PdSb2 [Pa-3]
functional: rev-vdW-DF2
near-Fermi-level density of states (DOS, window half-width ≈ 0.4 eV): 0.321 states/eV per atom

Ga2 N1 P1 [P3m1], sulfur incorporated on the phosphorus sublattice, doped with 25% sulfur and biaxially strained by -4.5% in the (0001) plane
functional: DFT-PBEsol
near-Fermi-level density of states (DOS, window half-width ≈ 0.4 eV): 0.145 states/eV per atom